Computed values

| Formula | Symmetry | Case | Theory | Electron-phonon coupling constant λ | Average distance an electron travels between collisions at room temperature [nm] |
|---|---|---|---|---|---|
| TaMo2CN2 | Cm | - | r²SCAN | 0.426 | 7.511 |
| Ti2CGe MAX phase | - | +1.5% biaxial strain parallel to (10-10) | PBEsol | 0.317 | 8.170 |
| B2 CoGa | Pm-3m | - | r²SCAN | 0.107 | 36.49 |
| RuCuAl6 | #65 | - | r²SCAN | 0.492 | 8.645 |